First-principles data

## Y$_{8}$As$_{4}$Se$_{3}$ [C2/m]
r2SCAN+rVV10 results
partial DOS of Y 4d states at E$_{F}$ per eV and Y atom: 0.71
partial DOS of As 4s states at E$_{F}$ per eV and As atom: 0.003
partial DOS of As 4p states at E$_{F}$ per eV and As atom: 0.082
partial DOS of Se 4p states at E$_{F}$ per eV and Se atom: 0.073

## AlGaAg$_{2}$ [R3m]
r2SCAN results
partial DOS of Ag 4d states at E$_{F}$ per eV and Ag atom: 0.058
partial DOS of Ga 4s states at E$_{F}$ per eV and Ga atom: 0.15
partial DOS of Ga 4p states at E$_{F}$ per eV and Ga atom: 0.29
partial DOS of Al 3p states at E$_{F}$ per eV and Al atom: 0.30

## La5SbTe5 [C2/m]
r2SCAN+rVV10 results
partial DOS of La 5d states at E$_{F}$ per eV and La atom: 0.63
partial DOS of La 4f states at E$_{F}$ per eV and La atom: 0.098
partial DOS of Sb 5s states at E$_{F}$ per eV and Sb atom: 0.002
partial DOS of Sb 5p states at E$_{F}$ per eV and Sb atom: 0.067
partial DOS of Te 5s states at E$_{F}$ per eV and Te atom: 0.001
partial DOS of Te 5p states at E$_{F}$ per eV and Te atom: 0.050

## GaCu$_{4}$La$_{2}$Si$_{3}$ [P-4m2]
r2SCAN results
partial DOS of La 5d states at E$_{F}$ per eV and La atom: 0.53
partial DOS of La 4f states at E$_{F}$ per eV and La atom: 0.080
partial DOS of Cu 3d states at E$_{F}$ per eV and Cu atom: 0.13
partial DOS of Ga 4s states at E$_{F}$ per eV and Ga atom: 0.061
partial DOS of Ga 4p states at E$_{F}$ per eV and Ga atom: 0.32
partial DOS of Si 3p states at E$_{F}$ per eV and Si atom: 0.36